Q: What does r²SCAN give for Ta₂NiRu in I4/mmm?
A: The electrons per atom (filled shells, Ta 5d) is 4.0, the band centre from the Fermi level (filled shells, Ta 5d) is -2.77 eV, the electrons per atom (filled shells, Ni 3d) is 8.8, the band centre from the Fermi level (filled shells, Ni 3d) is -2.20 eV, the electrons per atom (filled shells, Ru 4d) is 7.3 and the band centre from the Fermi level (filled shells, Ru 4d) is -3.11 eV.